Calculated properties

compound, symmetry, system, functional, remark, result
CaMoO4, I41/a, at 16 GPa, TASK, doubtful, hole effective mass m_h* harmonically averaged over directions 2.118 m_e
Pb₂CaB₂Se₆, C2/m, -, GLLB-SC, -, hole effective mass m_h* harmonically averaged over directions 0.845 m_e
Ga₄Al₃As₇, R3, at a pressure of 6 GPa, DFT-LDA, doubtful: the result may owe much to the strain of another method's geometry, hole effective mass m_h* harmonically averaged over directions 0.175 m_e
ScCuP₂Se₆, P3̄1c, -, r2SCAN+D3(BJ), -, hole effective mass m_h* harmonically averaged over directions 1.220 m_e
post-perovskite MgGeO₃, Cmcm, (001)-plane biaxial strain: -0.5%, r2SCAN meta-GGA, -, hole effective mass m_h* harmonically averaged over directions 1.680 m_e; E(ε) − E(0) 0.805 meV/atom; mean in-plane normal stress in the tension-positive convention -2.315 GPa
SrPdBr6, R-3, -, GLLB-SC, doubtful, hole effective mass m_h* harmonically averaged over directions 7.497 m_e
Ba₄AsTe₂I, I4/mmm, constrained to the Ba₄SbTe₂I lattice, DFT (PBEsol), -, hole effective mass m_h* harmonically averaged over directions 0.472 m_e; Voigt–Reuss–Hill shear modulus 15.53 GPa; polycrystalline Young's modulus (Hill) 38.65 GPa; elastic stiffness constant C11 63.06 GPa; elastic stiffness constant C12 7.18 GPa
ZrW₂Se₈, P3̄m1, -, rVV10, -, hole effective mass m_h* harmonically averaged over directions 0.533 m_e
Cd₅Mg₃S₇Te, Cm, -, WC, -, hole effective mass m_h* harmonically averaged over directions 0.468 m_e
N, Immm, -, DFT-LDA, doubtful: it relaxed to a cell whose proportions differ from the given one's by over 8%, hole effective mass m_h* harmonically averaged over directions 4.784 m_e
In3GaP4O16, C2, -, MN15-L, doubtful, hole effective mass m_h* harmonically averaged over directions 2.391 m_e
Ag₆SO₆, R3̄, -, EV93, doubtful: the gap is so narrow that the bands may be inverted, hole effective mass m_h* harmonically averaged over directions 1.680 m_e
Zn2CrS4, I-42m, -, rev-vdW-DF2, -, hole effective mass m_h* harmonically averaged over directions 1.328 m_e; largest local spin magnetic moment μ_spin 1.912 μB
rhombohedral Al₄C₃, -, under +2.4% shear between [11̄00] and [112̄0], mBJ, -, hole effective mass m_h* harmonically averaged over directions 0.770 m_e
C10H10O4Te2, P-1, -, SG4, -, hole effective mass m_h* harmonically averaged over directions 1.298 m_e
Ga₅Al₂Sb₇, I4̄m2, +1.2% strain applied along the [001] axis, DFT (PBEsol), -, hole effective mass m_h* harmonically averaged over directions 0.056 m_e; E(ε) − E(0) 0.692 meV/atom; uniaxial stress σ (positive in tension) 0.692 GPa